{"compound": "Cd5S5TeZn", "space_group": "P3m1", "method": "B3PW91", "remark": "doubtful", "calculated widest gap near the Fermi level [eV]": 0.981}
{"compound": "GaIn7Se8", "space_group": "R3m", "system": "2D slab, 1 layer", "method": "rVV10", "electron affinity [eV]": 4.78}
{"compound": "AgAuMg2", "space_group": "P4/mmm", "system": "point defect Cu_Mg, 1 in 16", "method": "r2SCAN meta-GGA", "density of states within about 0.4 eV of the Fermi level [states/eV per atom]": 0.265}
{"compound": "Rb2TeO2F4", "space_group": "I4/m", "system": "(101) surface, 5.1 Å film", "method": "r2SCAN meta-GGA", "calculated smallest direct gap [eV]": 4.273}
{"compound": "AlLa3O", "space_group": "Pm-3m", "system": "point defect Vac_La^{0}, 40-atom cell", "method": "r²SCAN+SOC", "density of states within about 0.4 eV of the Fermi level [states/eV per atom]": 0.620}
{"compound": "PdSn3Sr2", "space_group": "Fmmm", "system": "point defect Eu_Sr (next to 2 Pd and 10 Sn), 12.5% Eu", "method": "DFT (PBEsol)", "density of states within about 0.4 eV of the Fermi level [states/eV per atom]": 0.687, "spin polarisation near the Fermi level [%]": 34.19, "net spin moment of the cell [μB]": 6.825, "largest spin moment on one atom [μB]": 6.831}
{"compound": "CaFeIrP2", "space_group": "I-4m2", "system": "neutral P-on-Fe antisite, 25-atom cell, from the pure elements", "method": "PET-OMat-S (machine-learned potential)", "formation energy [eV]": 2.30}
{"compound": "AgCu9", "space_group": "P4/m", "method": "DFT (PBEsol)", "density of states within about 0.2 eV of the Fermi level [states/eV per atom]": 0.291}
{"compound": "(100) Ge2La2NSc2 surface", "space_group": "I4/mmm", "system": "4.4 Å film", "method": "DFT (PBEsol)", "density of states within about 0.2 eV of the Fermi level [states/eV per atom]": 0.961}
{"compound": "(110) CHf2N2Nb surface", "space_group": "I4mm", "system": "6.7 Å film", "method": "MACE-MPA-0 (machine-learned potential)", "surface energy [J/m²]": 1.55}
{"compound": "Ga3Nb5", "system": "film, in (101) orientation,, about 11 Å thick, with Ta for the outermost Nb", "method": "HISS", "work function [eV]": 4.24}
{"compound": "(100) Fe3Pd2Rh surface", "space_group": "Cmmm", "system": "5.7 Å film", "method": "DFT (PBEsol)", "density of states within about 0.2 eV of the Fermi level [states/eV per atom]": 1.077, "spin polarisation near the Fermi level [%]": -56.58, "largest spin moment on one atom [μB]": 3.109}
{"compound": "(001) AuBa4Pd surface", "space_group": "C2/c", "system": "9.5 Å film", "method": "r2SCAN meta-GGA", "work function [eV]": 2.35}
{"compound": "Co7Pt6", "space_group": "R-3m", "method": "DFT (PBEsol)", "bulk modulus [GPa]": 252}
{"compound": "GaNTi3", "space_group": "P4/mbm", "method": "PET-OMAD-S (machine-learned potential)", "volume [Å³ per atom]": 13.4}
{"compound": "Ca2MnTaO6", "space_group": "P21/m", "system": "neutral Ca vacancy (site 2 of 2), 40-atom cell", "method": "PBEsol+DMFT", "largest lasting moment of a d shell in the paramagnet [μB]": 3.854, "largest instantaneous moment of a d shell [μB]": 3.954}
{"compound": "(010) Cd5STe4 surface", "space_group": "Cm", "system": "6.8 Å film", "method": "r²SCAN+D4", "remark": "doubtful: it includes the strain energy of another functional's geometry", "surface energy [J/m²]": 0.38}
{"compound": "As5P", "space_group": "Aem2", "method": "rev-vdW-DF2", "formation energy [eV per atom]": 0.05}
{"compound": "(001) Pd4Ti4Zn surface", "space_group": "I4/mmm", "system": "7.6 Å film", "method": "r2SCAN meta-GGA", "surface energy [J/m²]": 1.91}
{"compound": "HfIn3Pd4", "space_group": "I4/mmm", "system": "point defect Pd_Hf^{0}, 32-atom cell", "method": "DFT (PBEsol)", "density of states within about 0.4 eV of the Fermi level [states/eV per atom]": 0.361}
{"compound": "(110) Co2GaIr surface", "space_group": "F-43m", "system": "8.2 Å film", "method": "vdW-DF", "density of states within about 0.2 eV of the Fermi level [states/eV per atom]": 1.276, "spin polarisation near the Fermi level [%]": -64.86, "largest spin moment on one atom [μB]": 1.846}
{"compound": "CoMo2Rh5", "space_group": "Amm2", "system": "point defect Vac_Mo^{0} (site 2 of 2), 32-atom cell", "method": "HSE06 hybrid DFT", "density of states within about 0.4 eV of the Fermi level [states/eV per atom]": 0.465, "spin polarisation near the Fermi level [%]": -0.41, "net spin moment of the cell [μB]": 9.829, "largest spin moment on one atom [μB]": 2.363}
{"compound": "As2BaCaCd", "space_group": "Cmc21", "method": "r²SCAN+D3(BJ)-ATM", "electron effective mass [electron masses]": 0.34}
{"compound": "1T-titanium ditelluride", "space_group": "P-3m1", "system": "2D slab, 1 layer", "method": "r²SCAN+D3(BJ)", "mean distance to the nearest neighbour [Å]": 2.769, "height between the outermost atoms [Å]": 3.438, "lattice constant a [Å]": 3.760}